Calculated properties

## (0001) surface of α-quartz SiO2 bearing 9.7 geminal silanols per nm², with 4.2 HCl per nm² added, recoil ejection of HCl from the surface, kick along the outward normal to the group HCl as a whole, which has no covalent bonds to the surface and whose H lies 0.93 Å below the highest atom, 1.44 nm² cell at 0 K, one trajectory after a recoil of 0.381 eV
r²SCAN molecular dynamics results
remark: may be off, as the trajectory didn't conserve energy well
spin magnetic moment within the atom-centered spheres of the HCl at 314.8 fs into the trajectory: 0.00 Bohr magnetons
spin magnetic moment within the atom-centered spheres of the HCl at 383.8 fs into the trajectory: 0.00 Bohr magnetons